Simulation summary

Compound & System & Theory & Remark & Result \\
\hline
alpha-Al2O3 & lanthanum–lanthanum defect pair (La(Al)–La(Al)), charge -1, spin 1/2, about C1 symmetry, nucleus: Al with 6 O at 1.80 to 2.06 Å, 3.39 Å from the atom with the most spin & r2SCAN on HSE06 geometries & the isotropic part lacks core polarization & a_iso(²⁷Al) 35.8 MHz; ²⁷Al anisotropic hyperfine constant b (A∥ = a + 2b) 1.14 MHz \\
SiHI2/Mo3Si(110) (Si-terminated, Si precoverage 8.9 nm⁻²) & A = 1.35 nm² & optB88-vdW//rev-vdW-DF2 & the same calculation in rev-vdW-DF2 missed its lab check on clean surfaces; an adsorbed state may be short-lived & E_f [HI(g)/SiH4(g)/H2(g) reference] -2.47 eV; E_ads − E_ads(clean surface), positive if weaker 0.86 eV \\
4H-SiC & vacancy–phosphorus defect pair (Vac(C)–P(Si)), C(k) and Si(k) sites, spin moment 1 μB in the +2 charge state and 0 μB in the +1 charge state, with the +1 state in a metastable geometry & HISS & such values missed their lab check & FWHM at 0 K of the luminescence from electron capture by a centre of charge +2 0.40 eV; PL band width W(0 K) for hole capture by the +1 state 0.41 eV \\
N replacing O, plus added F, near the interface of an amorphous SiO2 layer on amorphous InGaZnO4 & 1.3 Å from interface 1 on the amorphous InGaZnO4 side & DFT-HSE06 & one site in one model; its depth differs with its charge; this method missed its lab check & isotropic 14N hyperfine splitting constant of the atom bearing the most spin density, in the -1 charge state 34.2 MHz \\